Simulation summary

| Formula | Space group | System | Functional | Result | measured |
|---|---|---|---|---|---|
| NiCoIr2O6 | Pmn21 | - | r2SCAN+U | formation energy per atom -1.07 eV/atom | - |
| Al2N | I41/amd | - | r²SCAN | D_calc 2.68 g/cm^3; energy relative to competing phases 347 meV atom⁻¹; cohesive energy 4.73 eV/atom; DOS at the Fermi level 0.18 per eV per atom | - |
| FeCuSn | F-43m | - | r²SCAN | D_calc 7.64 g/cm^3; cohesive energy 3.68 eV/atom; DOS at the Fermi level 0.562 per eV per atom | - |
| GeTcO4 | Cmmm | - | r²SCAN | shear elastic modulus 116 GPa; modulus of elasticity 300 GPa | - |
| Pt4CuSb3 | R-3m | no spin | r2SCAN+rVV10 | formation energy per atom -0.34 eV/atom | - |
| Pd2CoSb | I4/mmm | - | r²SCAN | formation energy per atom -0.11 eV/atom | - |
| TiMnCo4Ge2 | R-3m | - | r²SCAN | largest atomic magnetic moment 3.32 μB; saturation magnetization 0.86 T; magnitude of the spin polarisation P at the Fermi energy 100 %; ferromagnetic stabilization energy relative to the lowest competing magnetic order 26 meV per magnetic atom | Co2Mn0.5Ti0.5Ge (alloy, Fm-3m): saturation moment per atom = 0.85 μB (low temperature compared to Tc, SQUID magnetometry) |
| Ca2TiVN4 | P4mm | double counting: fixed, bands: pbesol, kelvin: 600 | PBEsol+DMFT at 600 K with a fixed double counting, paramagnetic | DMFT gap in the paramagnetic phase 0.0 eV; DFT+DMFT mass enhancement factor 3.04; DMFT electronic specific heat coefficient per formula unit 25.5 mJ/(mol K²); maximum persistent local magnetic moment along one axis in the paramagnetic state (DMFT) 0.77 μB; largest instantaneous local magnetic moment along one axis from DMFT 1.69 μB | - |
| AlZrMoS5 | R3m | - | r2SCAN+rVV10 | formation energy per atom -1.34 eV/atom | - |
| Cs2HgS2 | Cmmm | - | HSE06 | calculated E_g 2.98 eV | - |
| Pd2HfO6 | C2/m | - | r²SCAN | volume per atom 11.8 Å³ per atom | - |
| VCo2Pt | I-4m2 | - | r²SCAN | formation energy per atom -0.28 eV/atom | - |
| Mn6PtSi | P-6m2 | - | r²SCAN | D_calc 8.01 g/cm^3; energy relative to competing phases 90 meV atom⁻¹; cohesive energy 4.01 eV/atom; DOS at the Fermi level 0.57 per eV per atom | - |
| Cs5Ag5ZnAs4 | P2/m | - | r2SCAN+rVV10 | net spin moment 0.00 Bohr magnetons per atom | - |
| BaFe2S4 | Cccm | - | the RPA on the spins' coupling (on r2SCAN+U's orbitals) | FM stabilisation energy in the random-phase approximation (RPA) -543 meV per magnetic atom | - |
| Ag2TaXeF11 | Cm | - | HSE06 | calculated E_g (direct) 2.41 eV | - |